First-principles data

1. cubic SrNbO3: DFT (r2SCAN) ΔR between polarizations at 633 nm 0 points, avg. imaginary dielectric constant from band-to-band transitions (800–2500 nm) 0.2, average C_abs/V of a small sphere in water (λ = 700–1350 nm) 50.4 μm² per μm³, average C_abs/V of a small sphere in water (λ = 400–700 nm) 15.4 μm² per μm³
2. NaBa2O (Cmme): DFT (r2SCAN) ΔR between polarizations at 633 nm 6 points, color coordinate difference a* − b* -13.8
3. La2PSe (R-3m): DFT (r2SCAN) ΔR between polarizations at 633 nm 0 points, avg. imaginary dielectric constant from band-to-band transitions (800–2500 nm) 3.3, average C_abs/V of a small sphere in water (λ = 700–1350 nm) 23.2 μm² per μm³, average C_abs/V of a small sphere in water (λ = 400–700 nm) 8.3 μm² per μm³
4. ZrTaN2 (P4/mmm): DFT (r2SCAN) ΔR between polarizations at 633 nm 4 points, color coordinate difference a* − b* -7.4
5. Ca3RhC4 (Immm): DFT (r2SCAN) ΔR between polarizations at 633 nm 29 points, avg. imaginary dielectric constant from band-to-band transitions (800–2500 nm) 8.4, average C_abs/V of a small sphere in water (λ = 700–1350 nm) 14.87 μm² per μm³, average C_abs/V of a small sphere in water (λ = 400–700 nm) 15.7 μm² per μm³
6. 3R-NbSe2 (R3m): DFT (r2SCAN) ΔR between polarizations at 633 nm 5 points
7. La5S7 (C2/m): DFT (r2SCAN) ΔR between polarizations at 633 nm 2 points, avg. imaginary dielectric constant from band-to-band transitions (800–2500 nm) 3.0, average C_abs/V of a small sphere in water (λ = 700–1350 nm) 4.9 μm² per μm³, average C_abs/V of a small sphere in water (λ = 400–700 nm) 1.9 μm² per μm³
8. half-Heusler MgAuSn (F-43m): DFT (r2SCAN) ΔR between polarizations at 633 nm 0 points